[HSE06 on r²SCAN geometries] cubic SiC (F-43m), Na interstitial at the C-core Lomer dislocation, Burgers vector 1/2⟨110⟩, line along ⟨110⟩, glide plane (001), core structure: 5/7 ring, one defect per 12.3 Å of line (remark: the same calculation in r2SCAN missed its lab check in Si; the crystal between the cell's cores is strongly sheared): binding energy to the dislocation (positive if they attract, charge +1) = 4.83 eV
[dielectric-dependent r²SCAN hybrid on r²SCAN geometries] cubic GaAs (F-43m), C_As at the As core of the vacancy-type Frank partial dislocation, (111) stacking fault bounded by a 1/3⟨111⟩ partial running along ⟨110⟩, minimum-energy core found, linear defect density 1 per 16.0 Å (remark: the same calculation in r2SCAN missed its lab check in Si; includes the potential of a charged line, which depends on the cell): binding energy to the dislocation (positive if they attract, charge -1) = 0.58 eV
[dielectric-dependent r²SCAN hybrid on r²SCAN geometries] cubic Si (Fd-3m), interstitial V at the perfect screw dislocation, Burgers vector 1/2⟨110⟩, line along ⟨110⟩, core structure: glide set, reconstructed with a double period, one defect per 15.4 Å of line (remark: the same calculation in r2SCAN missed its lab check; the clean core has a lower form, which was corrected for): binding energy to the dislocation (positive if they attract, charge +1) = 0.44 eV